Computed values

B3LYP-D4/C-PCM gives the intermediate in the aqueous oxidation of Si(OH)3-Ge(GeH3)3 (a cluster model of SiGe) by HO2⁻ at the Si-Ge bond (3 further explicit waters, etchant at 1 mol/L, multistep oxidation; at this point: adduct) a Si–Ge distance to the leaving group of 2.438 angstrom.